Calculated properties

| Formula | Space group | System | Functional | M_tot per cell [μB] | Highest spin moment of any atom [μB] |
|---|---|---|---|---|---|
| delafossite LaCuO2 | R-3m | neutral point defect V_Cu, (0001) biaxial strain ε = -1.5% (indexed on the ordered crystal's axes), 28 atoms per cell | r2SCAN meta-GGA | 1 | 0.101 |
| TiSi2O6 | C2 | point defect Ag_Ti, 1 in every 4 substituted | DFT (PBE) | 1 | 0.180 |